Relaxed structures from a DFT study of Ru at the coincidence interface of Rh(111) with Si-terminated 3C-SiC(111)

They can include metastable forms and reference structures, such as a clean host or a free molecule. Learned potentials proposed many of the starting structures, and made any amorphous part.

A slab (C36Rh84RuSi36, net moment 1.3 μB), relaxed in r2SCAN with the first 30 atoms held:
157
Lattice="8.0618 4.6545 0 -8.0618 4.6545 0 0 0 36.14" pbc="T T F"
Si -5.377 3.107 14.035
Si -0.003 3.106 14.035
Si 5.372 3.107 14.035
Si -2.696 4.651 14.035
Si 2.679 4.651 14.035
Si 8.054 4.651 14.035
Si -5.374 6.2 14.035
Si 0 6.201 14.035
Si 5.375 6.201 14.035
C -4.483 4.653 14.525
C 0.892 4.653 14.525
C 6.267 4.653 14.525
C 0.892 1.55 14.658
C -1.795 3.102 14.677
C 3.579 3.101 14.677
C -1.795 6.204 14.658
C 3.579 6.204 14.658
C 0.892 7.756 14.677
Rh -3.145 2.312 16.517
Rh -0.436 2.327 16.517
Rh 2.23 2.311 16.517
Rh -7.179 4.664 16.517
Rh -1.804 4.665 16.517
Rh 3.57 4.665 16.517
Rh -3.123 6.982 16.517
Rh -0.457 6.966 16.517
Rh 2.251 6.982 16.517
Rh -4.483 4.653 16.585
Rh 0.892 4.653 16.585
Rh 6.267 4.653 16.585
Ru -6.267 4.636 4.662
Si -2.7 1.574 6.446
Si -5.471 3.26 6.385
Si -7.858 4.647 6.369
Si 2.668 4.672 6.446
Si -5.479 6.021 6.368
Si -2.736 4.64 6.55
Si 0.03 6.238 6.549
Si 0.011 3.073 6.565
Si 5.367 3.108 6.754
C 3.553 3.06 6.941
C 6.315 4.655 6.938
C 3.549 6.256 6.975
C -1.796 3.102 7.085
C 0.891 4.654 7.08
C -1.796 6.206 7.057
C 0.88 1.57 7.194
C -4.459 4.654 7.201
C 0.88 7.737 7.205
Si 3.566 6.227 8.929
Si 0.893 1.548 9.032
Si -1.803 3.096 8.999
Si 3.566 3.086 8.961
Si -4.482 4.65 9.036
Si 0.901 4.657 8.994
Si 6.286 4.657 8.956
Si -1.797 6.207 9.026
Si 0.895 7.754 9.042
C 4.475 4.657 9.532
C -0.909 1.543 9.609
C -3.589 3.093 9.615
C 1.794 3.109 9.609
C -0.896 4.652 9.6
C -3.589 6.212 9.619
C 1.796 6.197 9.615
C -0.909 7.765 9.619
C -6.271 4.654 9.652
Si -0.908 1.541 11.513
Si -3.59 3.094 11.512
Si 1.795 3.107 11.513
Si -6.271 4.653 11.53
Si -0.897 4.654 11.512
Si 4.477 4.655 11.482
Si -3.589 6.21 11.519
Si 1.795 6.199 11.512
Si -0.907 7.763 11.519
C 2.68 1.563 12.128
C -0.009 3.091 12.11
C 5.361 3.099 12.118
C -8.057 4.652 12.128
C -2.682 4.651 12.116
C 2.702 4.652 12.117
C -0.007 6.215 12.116
C 5.363 6.208 12.117
C 2.678 7.744 12.128
Rh 0.89 1.548 18.67
Rh -1.801 1.562 18.736
Rh -5.837 3.867 18.735
Rh -3.127 3.872 18.736
Rh -0.463 3.867 18.735
Rh 2.247 3.872 18.736
Rh 4.912 3.867 18.735
Rh -4.488 6.217 18.736
Rh -1.797 6.203 18.67
Rh 0.886 6.217 18.736
Rh 3.577 6.203 18.67
Rh -0.44 8.526 18.736
Rh -0.455 0.773 20.903
Rh -4.486 3.097 20.903
Rh -1.798 3.099 20.933
Rh 0.888 3.097 20.903
Rh 3.576 3.099 20.933
Rh -5.832 5.427 20.903
Rh -3.142 5.427 20.903
Rh -0.457 5.426 20.903
Rh 2.233 5.427 20.902
Rh 4.917 5.426 20.904
Rh -1.799 7.752 20.903
Rh 0.889 7.754 20.933
Rh -3.145 2.323 23.107
Rh -0.455 2.321 23.107
Rh 2.229 2.323 23.106
Rh 0.888 4.65 23.11
Rh -7.173 4.652 23.107
Rh -4.487 4.65 23.11
Rh -1.798 4.651 23.107
Rh 3.576 4.652 23.107
Rh 6.262 4.65 23.11
Rh -3.143 6.975 23.107
Rh -0.458 6.978 23.106
Rh 2.232 6.975 23.107
Rh -1.801 1.545 25.314
Rh 0.886 1.546 25.308
Rh -5.832 3.874 25.314
Rh -3.146 3.873 25.314
Rh -0.457 3.874 25.314
Rh 2.229 3.873 25.314
Rh 4.917 3.874 25.314
Rh -4.488 6.2 25.314
Rh -1.801 6.201 25.309
Rh 0.887 6.2 25.314
Rh 3.574 6.201 25.308
Rh -0.458 8.528 25.314
Rh -0.456 0.771 27.491
Rh -4.488 3.097 27.492
Rh -1.8 3.098 27.492
Rh 0.886 3.097 27.492
Rh 3.574 3.098 27.492
Rh -5.832 5.426 27.491
Rh -3.143 5.426 27.491
Rh -0.457 5.426 27.492
Rh 2.232 5.425 27.491
Rh 4.917 5.426 27.492
Rh -1.801 7.752 27.492
Rh 0.887 7.752 27.492
Rh -3.148 2.32 29.645
Rh -0.458 2.32 29.645
Rh 2.227 2.32 29.645
Rh -7.178 4.649 29.645
Rh -4.49 4.648 29.644
Rh -1.804 4.649 29.645
Rh 0.884 4.648 29.644
Rh 3.571 4.649 29.645
Rh 6.259 4.648 29.644
Rh -3.146 6.975 29.645
Rh -0.461 6.974 29.645
Rh 2.229 6.975 29.645

A slab (C36Rh83RuSi36, net moment 7 μB), relaxed in r2SCAN with the first 30 atoms held:
156
Lattice="8.0618 4.6545 0 -8.0618 4.6545 0 0 0 36.14" pbc="T T F"
Si -5.377 3.107 14.035
Si -0.003 3.106 14.035
Si 5.372 3.107 14.035
Si -2.696 4.651 14.035
Si 2.679 4.651 14.035
Si 8.054 4.651 14.035
Si -5.374 6.2 14.035
Si 0 6.201 14.035
Si 5.375 6.201 14.035
C -4.483 4.653 14.525
C 0.892 4.653 14.525
C 6.267 4.653 14.525
C 0.892 1.55 14.658
C -1.795 3.102 14.677
C 3.579 3.101 14.677
C -1.795 6.204 14.658
C 3.579 6.204 14.658
C 0.892 7.756 14.677
Rh -3.145 2.312 16.517
Rh -0.436 2.327 16.517
Rh 2.23 2.311 16.517
Rh -7.179 4.664 16.517
Rh -1.804 4.665 16.517
Rh 3.57 4.665 16.517
Rh -3.123 6.982 16.517
Rh -0.457 6.966 16.517
Rh 2.251 6.982 16.517
Rh -4.483 4.653 16.585
Rh 0.892 4.653 16.585
Rh 6.267 4.653 16.585
Si 2.683 1.55 6.496
Si -0.004 3.1 6.496
Si 5.37 3.1 6.496
Si -2.69 4.652 6.496
Si 2.685 4.652 6.496
Si 8.059 4.652 6.496
Si -0.004 6.205 6.496
Si 5.371 6.205 6.496
Si 2.683 7.755 6.496
C 0.892 1.549 7.093
C -1.795 3.101 7.094
C 3.579 3.101 7.094
C -4.482 4.652 7.089
C 0.892 4.652 7.089
C 6.267 4.653 7.089
C -1.795 6.204 7.093
C 3.579 6.204 7.093
C 0.892 7.755 7.094
Si 0.892 1.55 9.001
Si -1.795 3.101 9.002
Si 3.579 3.101 9.002
Si -4.482 4.653 8.996
Si 0.892 4.652 8.996
Si 6.267 4.653 8.996
Si -1.795 6.204 9.001
Si 3.579 6.204 9.001
Si 0.892 7.755 9.002
C -0.9 1.547 9.61
C -3.588 3.103 9.61
C 1.786 3.103 9.61
C -6.271 4.653 9.61
C -0.896 4.653 9.61
C 4.478 4.653 9.61
C -3.588 6.201 9.61
C 1.787 6.201 9.61
C -0.901 7.758 9.61
Si -0.9 1.547 11.513
Si -3.588 3.103 11.512
Si 1.786 3.103 11.513
Si -6.271 4.653 11.512
Si -0.897 4.653 11.513
Si 4.478 4.653 11.513
Si -3.588 6.202 11.513
Si 1.787 6.202 11.513
Si -0.901 7.758 11.513
C -2.696 1.56 12.121
C 2.679 1.56 12.121
C -0.01 3.092 12.121
C -8.054 4.652 12.121
C -2.68 4.652 12.121
C 2.695 4.652 12.121
C -0.008 6.214 12.121
C -2.697 7.746 12.121
C 2.677 7.746 12.121
Rh 0.889 1.548 18.67
Rh -1.802 1.562 18.735
Rh -5.838 3.867 18.735
Rh -3.127 3.871 18.737
Rh -0.464 3.867 18.735
Rh 2.246 3.873 18.738
Rh 4.911 3.867 18.735
Rh -4.489 6.216 18.736
Rh -1.798 6.203 18.669
Rh 0.885 6.216 18.736
Rh 3.576 6.203 18.669
Rh -0.442 8.526 18.738
Rh -0.455 0.772 20.902
Rh -4.488 3.097 20.903
Rh -1.801 3.099 20.931
Rh 0.887 3.096 20.903
Rh 3.574 3.098 20.933
Rh -5.833 5.426 20.905
Rh -3.144 5.427 20.902
Rh -0.459 5.426 20.904
Rh 2.231 5.426 20.902
Rh 4.916 5.426 20.904
Rh -1.8 7.752 20.902
Rh 0.887 7.754 20.933
Rh -3.147 2.323 23.108
Rh -0.461 2.322 23.1
Rh 2.227 2.321 23.111
Rh -4.49 4.649 23.114
Rh 0.886 4.648 23.111
Rh 6.261 4.649 23.111
Rh -7.174 4.651 23.111
Rh -1.8 4.65 23.108
Rh 3.574 4.65 23.108
Rh -3.141 6.976 23.1
Rh -0.46 6.977 23.108
Rh 2.23 6.97 23.1
Rh -1.801 1.544 25.315
Rh 0.893 1.54 25.319
Rh -5.835 3.884 25.325
Rh -3.145 3.87 25.313
Rh -0.459 3.871 25.315
Rh 2.226 3.876 25.313
Rh 4.913 3.871 25.315
Rh -4.5 6.193 25.326
Rh -1.806 6.199 25.31
Rh 0.885 6.201 25.316
Rh 3.571 6.202 25.31
Rh -0.464 8.525 25.313
Rh -0.444 0.769 27.488
Rh -4.497 3.108 27.489
Rh -1.802 3.096 27.491
Rh 0.891 3.084 27.489
Rh 3.563 3.085 27.49
Ru -5.834 5.425 27.518
Rh -3.159 5.423 27.488
Rh -0.46 5.425 27.488
Rh 2.229 5.425 27.489
Rh 4.915 5.425 27.488
Rh -1.805 7.75 27.49
Rh 0.891 7.763 27.49
Rh -3.147 2.316 29.639
Rh -0.465 2.32 29.647
Rh 2.224 2.307 29.639
Rh -1.804 4.645 29.639
Rh 6.253 4.644 29.638
Rh -7.171 4.654 29.639
Rh -4.504 4.653 29.638
Rh 0.881 4.651 29.638
Rh 3.567 4.652 29.639
Rh -3.145 6.975 29.646
Rh -0.468 6.971 29.639
Rh 2.226 6.968 29.647

A slab (C36Rh83RuSi36, net moment 8.6 μB), relaxed in r2SCAN with the first 30 atoms held:
156
Lattice="8.0618 4.6545 0 -8.0618 4.6545 0 0 0 36.14" pbc="T T F"
Si -5.377 3.107 14.035
Si -0.003 3.106 14.035
Si 5.372 3.107 14.035
Si -2.696 4.651 14.035
Si 2.679 4.651 14.035
Si 8.054 4.651 14.035
Si -5.374 6.2 14.035
Si 0 6.201 14.035
Si 5.375 6.201 14.035
C -4.483 4.653 14.525
C 0.892 4.653 14.525
C 6.267 4.653 14.525
C 0.892 1.55 14.658
C -1.795 3.102 14.677
C 3.579 3.101 14.677
C -1.795 6.204 14.658
C 3.579 6.204 14.658
C 0.892 7.756 14.677
Rh -3.145 2.312 16.517
Rh -0.436 2.327 16.517
Rh 2.23 2.311 16.517
Rh -7.179 4.664 16.517
Rh -1.804 4.665 16.517
Rh 3.57 4.665 16.517
Rh -3.123 6.982 16.517
Rh -0.457 6.966 16.517
Rh 2.251 6.982 16.517
Rh -4.483 4.653 16.585
Rh 0.892 4.653 16.585
Rh 6.267 4.653 16.585
Si 2.683 1.55 6.496
Si -0.004 3.1 6.496
Si 5.37 3.1 6.496
Si -2.69 4.652 6.496
Si 2.684 4.652 6.496
Si 8.059 4.653 6.496
Si -0.004 6.205 6.496
Si 5.37 6.205 6.496
Si 2.683 7.755 6.496
C 0.892 1.55 7.093
C -1.795 3.101 7.094
C 3.579 3.101 7.094
C -4.482 4.653 7.089
C 0.892 4.653 7.089
C 6.267 4.653 7.089
C -1.795 6.204 7.093
C 3.579 6.204 7.093
C 0.892 7.755 7.094
Si 0.892 1.55 9.001
Si -1.795 3.101 9.001
Si 3.579 3.101 9.001
Si -4.482 4.653 8.996
Si 0.892 4.653 8.996
Si 6.267 4.653 8.996
Si -1.795 6.204 9.001
Si 3.579 6.204 9.001
Si 0.892 7.756 9.001
C -0.901 1.547 9.61
C -3.588 3.103 9.61
C 1.786 3.103 9.61
C -6.271 4.653 9.61
C -0.896 4.653 9.61
C 4.478 4.653 9.61
C -3.588 6.201 9.61
C 1.787 6.201 9.61
C -0.901 7.758 9.61
Si -0.9 1.547 11.513
Si -3.588 3.103 11.512
Si 1.786 3.103 11.513
Si -6.271 4.653 11.512
Si -0.897 4.653 11.513
Si 4.478 4.653 11.512
Si -3.588 6.202 11.512
Si 1.787 6.202 11.513
Si -0.901 7.758 11.512
C -2.696 1.56 12.121
C 2.679 1.56 12.121
C -0.01 3.092 12.121
C -8.054 4.652 12.121
C -2.68 4.652 12.121
C 2.695 4.652 12.121
C -0.009 6.214 12.121
C -2.697 7.746 12.121
C 2.677 7.746 12.121
Rh 0.89 1.549 18.67
Rh -1.8 1.562 18.736
Rh -5.837 3.867 18.735
Rh -3.127 3.872 18.736
Rh -0.463 3.867 18.736
Rh 2.248 3.872 18.737
Rh 4.912 3.867 18.735
Rh -4.488 6.217 18.736
Rh -1.797 6.203 18.67
Rh 0.887 6.217 18.737
Rh 3.577 6.203 18.67
Rh -0.44 8.526 18.736
Rh -0.454 0.773 20.902
Rh -4.486 3.098 20.902
Rh -1.798 3.099 20.933
Rh 0.889 3.098 20.904
Rh 3.577 3.099 20.933
Rh -5.831 5.427 20.902
Rh -3.141 5.427 20.902
Rh -0.456 5.427 20.904
Rh 2.233 5.427 20.904
Rh 4.918 5.427 20.902
Rh -1.798 7.752 20.902
Rh 0.889 7.754 20.933
Rh -3.142 2.325 23.102
Rh -0.454 2.321 23.108
Rh 2.229 2.323 23.108
Rh -7.172 4.649 23.103
Rh -4.486 4.651 23.109
Rh -1.797 4.653 23.108
Rh 0.888 4.65 23.112
Rh 3.577 4.653 23.108
Rh 6.263 4.65 23.109
Rh -3.144 6.977 23.102
Rh -0.458 6.978 23.108
Rh 2.233 6.975 23.108
Rh -1.799 1.547 25.314
Rh 0.888 1.544 25.303
Rh -5.831 3.874 25.314
Rh -3.143 3.874 25.314
Rh -0.456 3.875 25.318
Rh 2.229 3.874 25.318
Rh 4.917 3.875 25.314
Rh -4.488 6.201 25.314
Rh -1.802 6.203 25.303
Rh 0.888 6.2 25.318
Rh 3.577 6.203 25.304
Rh -0.457 8.527 25.314
Rh -0.456 0.773 27.491
Rh -4.488 3.098 27.492
Rh -1.806 3.095 27.495
Rh 0.887 3.1 27.506
Rh 3.582 3.094 27.495
Rh -5.829 5.428 27.491
Rh -3.142 5.425 27.491
Rh -0.454 5.426 27.506
Rh 2.231 5.425 27.505
Rh 4.918 5.425 27.491
Rh -1.798 7.753 27.492
Rh 0.888 7.761 27.495
Rh -3.148 2.319 29.645
Rh -0.449 2.338 29.65
Rh 2.22 2.336 29.65
Rh -4.488 4.649 29.646
Rh -1.784 4.649 29.649
Ru 0.887 4.649 29.578
Rh 3.553 4.648 29.65
Rh 6.26 4.649 29.646
Rh -7.176 4.652 29.645
Rh -3.142 6.975 29.645
Rh -0.45 6.96 29.65
Rh 2.219 6.96 29.65

A slab (C36Rh84RuSi36, net moment 3.2 μB), relaxed in r2SCAN with the first 30 atoms held:
157
Lattice="8.0618 4.6545 0 -8.0618 4.6545 0 0 0 36.14" pbc="T T F"
Si -5.377 3.107 14.035
Si -0.003 3.106 14.035
Si 5.372 3.107 14.035
Si -2.696 4.651 14.035
Si 2.679 4.651 14.035
Si 8.054 4.651 14.035
Si -5.374 6.2 14.035
Si 0 6.201 14.035
Si 5.375 6.201 14.035
C -4.483 4.653 14.525
C 0.892 4.653 14.525
C 6.267 4.653 14.525
C 0.892 1.55 14.658
C -1.795 3.102 14.677
C 3.579 3.101 14.677
C -1.795 6.204 14.658
C 3.579 6.204 14.658
C 0.892 7.756 14.677
Rh -3.145 2.312 16.517
Rh -0.436 2.327 16.517
Rh 2.23 2.311 16.517
Rh -7.179 4.664 16.517
Rh -1.804 4.665 16.517
Rh 3.57 4.665 16.517
Rh -3.123 6.982 16.517
Rh -0.457 6.966 16.517
Rh 2.251 6.982 16.517
Rh -4.483 4.653 16.585
Rh 0.892 4.653 16.585
Rh 6.267 4.653 16.585
Ru 0.892 1.549 5.007
Si 0.022 0.041 6.539
Si -2.684 1.55 6.462
Si 2.634 1.55 6.539
Si -5.382 3.107 6.462
Si 0.021 3.058 6.539
Si 2.681 4.646 6.462
Si -2.686 4.659 6.476
Si -0.012 6.205 6.476
Si -2.688 7.748 6.476
C -1.787 3.103 7.068
C 3.576 3.094 7.069
C 0.887 4.647 7.064
C -4.485 4.66 7.064
C 6.274 4.651 7.064
C -1.795 6.204 7.091
C 3.579 6.204 7.062
C 0.887 7.762 7.068
C 0.892 1.55 7.256
Si -1.792 3.101 8.993
Si 3.578 3.099 8.993
Si -4.484 4.655 8.988
Si 0.891 4.65 8.988
Si 6.269 4.653 8.988
Si -1.795 6.204 8.995
Si 3.579 6.204 8.975
Si 0.891 7.758 8.993
Si 0.892 1.55 9.082
C -0.911 1.547 9.627
C -3.588 3.103 9.591
C 1.791 3.112 9.627
C -6.266 4.644 9.627
C -0.896 4.652 9.603
C 4.478 4.653 9.591
C -3.589 6.202 9.603
C 1.787 6.202 9.591
C -0.9 7.759 9.603
Si -0.908 1.547 11.524
Si -3.588 3.103 11.505
Si 1.79 3.11 11.524
Si -6.267 4.647 11.524
Si -0.896 4.652 11.51
Si 4.478 4.653 11.505
Si -3.588 6.202 11.51
Si 1.787 6.202 11.505
Si -0.901 7.758 11.509
C -2.701 1.56 12.12
C 2.68 1.56 12.121
C -0.01 3.093 12.121
C -8.055 4.651 12.121
C -2.68 4.651 12.115
C 2.697 4.656 12.12
C -0.007 6.214 12.115
C -2.698 7.747 12.115
C 2.68 7.742 12.119
Rh 0.89 1.548 18.669
Rh -1.801 1.562 18.736
Rh -5.837 3.867 18.736
Rh -3.127 3.872 18.736
Rh -0.462 3.867 18.735
Rh 2.248 3.872 18.736
Rh 4.912 3.867 18.735
Rh -4.488 6.217 18.736
Rh -1.797 6.203 18.67
Rh 0.887 6.217 18.736
Rh 3.577 6.203 18.67
Rh -0.44 8.526 18.736
Rh -0.454 0.773 20.903
Rh -4.486 3.098 20.903
Rh -1.798 3.1 20.933
Rh 0.889 3.098 20.903
Rh 3.577 3.099 20.933
Rh -5.831 5.427 20.903
Rh -3.141 5.427 20.903
Rh -0.457 5.427 20.903
Rh 2.233 5.427 20.903
Rh 4.918 5.427 20.903
Rh -1.798 7.752 20.903
Rh 0.889 7.754 20.933
Rh -3.145 2.324 23.106
Rh -0.455 2.321 23.107
Rh 2.23 2.324 23.106
Rh -7.172 4.652 23.107
Rh -4.486 4.65 23.11
Rh -1.797 4.652 23.107
Rh 0.888 4.65 23.11
Rh 3.577 4.652 23.107
Rh 6.263 4.65 23.11
Rh -3.142 6.975 23.107
Rh -0.458 6.978 23.106
Rh 2.232 6.975 23.107
Rh -1.8 1.546 25.314
Rh 0.887 1.547 25.308
Rh -5.831 3.875 25.314
Rh -3.145 3.874 25.314
Rh -0.456 3.874 25.314
Rh 2.23 3.874 25.314
Rh 4.918 3.875 25.314
Rh -4.487 6.2 25.314
Rh -1.8 6.201 25.308
Rh 0.887 6.2 25.314
Rh 3.575 6.201 25.308
Rh -0.457 8.528 25.314
Rh -0.455 0.772 27.491
Rh -4.487 3.098 27.492
Rh -1.799 3.099 27.492
Rh 0.887 3.098 27.492
Rh 3.575 3.098 27.492
Rh -5.831 5.427 27.491
Rh -3.142 5.426 27.491
Rh -0.456 5.427 27.491
Rh 2.233 5.426 27.491
Rh 4.918 5.426 27.491
Rh -1.8 7.752 27.492
Rh 0.888 7.753 27.492
Rh -3.147 2.32 29.644
Rh -0.457 2.321 29.644
Rh 2.228 2.32 29.644
Rh -7.177 4.65 29.644
Rh -4.489 4.649 29.644
Rh -1.803 4.65 29.644
Rh 0.885 4.649 29.644
Rh 3.572 4.65 29.644
Rh 6.26 4.649 29.644
Rh -3.145 6.975 29.644
Rh -0.46 6.975 29.644
Rh 2.23 6.975 29.644
